ZnO(10-10)-supported Rh_4 (clean surface, wurtzite phase), most stable configuration found, no reaction with the surface | PBEsol (remark: the same calculation in r2SCAN+rVV10 missed its lab check; its magnetic state differs between methods) | average adatom–adatom binding energy per atom of the cluster, isolated-adatom reference (positive = attractive) 1.56 eV | dissociation energy for loss of one atom as an isolated adatom 2.19 eV | formation energy per atom with respect to bulk metal 2.36 eV | E_bind per atom, free-atom reference (positive = stable) 4.31 eV
gas-phase reaction PMe3 + H2O → PMe2(OH) + CH4 | transition-state theory on ωB97M-V//PBE0-D3(BJ) (remark: not checked against measurements; the barrier from the reactants' complex may be much higher) | log10 of the reaction frequency per molecule (s⁻¹) in 100 Pa of co-reactant at 200 °C -29.5 | log10 of the reaction frequency per molecule (s⁻¹) in 100 Pa of co-reactant at 300 °C -23.8 | log10 of the reaction frequency per molecule (s⁻¹) in 100 Pa of co-reactant at 400 °C -19.8